Computed values

Mg$_{2}$Pb (Fm$\bar{3}$m) | r²SCAN+rVV10 | orientation-averaged shear modulus G: 33.4 GPa | polycrystalline elastic modulus E: 79.7 GPa | Poisson's ratio (polycrystalline average): 0.193 | single-crystal elastic constant C11: 81.4 GPa | single-crystal elastic constant C12: 24.2 GPa | single-crystal elastic constant C13: 24.2 GPa [experiment: shear modulus = 28.4 GPa (Voigt average from measured stiffnesses), Young's modulus = 68.2 GPa, Poisson's ratio = 0.21, C11 = 71.7 GPa, C12 = 22.1 GPa]